DFT results

diamond (C), substitutional N, 1-in-54 replacement by r²SCAN (remark: doubtful: it includes the strain energy of another functional's geometry) => substitution energy 4.6 eV
PtPd5Si3 (Cm), neutral Si-on-Pd antisite (site 2 of 3), 27-atom cell, from the pure elements by RPBE (remark: doubtful: it includes the strain energy of another functional's geometry) => formation energy 2.6 eV
HfZrC₂(110) surface (P4/mmm), film thickness 7.0 Å by r²SCAN+SOC => work function 3.7 eV
Ge₄S₂SeTe (Pm) by GGA-PBE (remark: doubtful: the gap is so narrow that the bands may be inverted) => electron effective mass 0.15 electron masses